Calculated properties

Ca3WO6 (P21/c)
functional: r2SCAN+U
energy of formation: -3.06 eV/atom
measured: formation enthalpy = -2933 kJ/mol (298 K)

Cu3PSe4 (P-43m)
functional: DFT (r2SCAN)
energy of formation: -0.17 eV/atom